PBE run on Mg3Cd3Sb4 [P-42m], at 1.5 GPa finished: volume = 30.0 Å³ per atom
SevenNet-l3i5+D3(BJ) (machine-learned potential) run on rhombohedral BiSb₃Te₆ [R3m, no. 160] finished: volume = 31.9 Å³ per atom
PBEsol run on rhombohedral La₂PbZrO₆ [R3̄, no. 148] finished: elastic constant C13 = 43.38 GPa, elastic constant C33 = 116.4 GPa, elastic constant C44 = 38.63 GPa, Poisson's ratio (Hill average) = 0.297, longitudinal speed of sound in a polycrystal = 4.724 km/s, transverse speed of sound in a polycrystal = 2.540 km/s
MACE-MPA-0 (machine-learned potential) run on tetragonal K₂NaMnF₆ [I4/mmm, no. 139], biaxial ε∥ = -1.2%, (001) plane finished: energy relative to the unstrained cell = 1.229 meV/atom, mean in-plane stress, positive in tension = -1.093 GPa
r²SCAN run on In₆Se₅S, sheet, uniaxial strain of +2% parallel to the shortest primitive vector (remark: doubtful) finished: hole mass (harmonic mean over directions) = 5.010 m_e
PET-OMAD-S (machine-learned potential) run on In6PAs5 [P3m1] finished: elastic constant C44 = 22.73 GPa, Poisson's ratio (Hill average) = 0.294, Vickers hardness (empirical estimate) = 3.979 GPa, longitudinal speed of sound in a polycrystal = 4.068 km/s, transverse speed of sound in a polycrystal = 2.198 km/s, elastic Debye temperature = 241.2 K
PBE run on monoclinic HfZr₂WC₄ [Cm, no. 8], +1% uniaxial deformation along [001] finished: density of states within about 0.2 eV of the Fermi level = 0.294 states/eV per atom
PBE+D3(BJ) run on Zn3SeTe2 [P3m1] finished: energy of formation = -0.45 eV per atom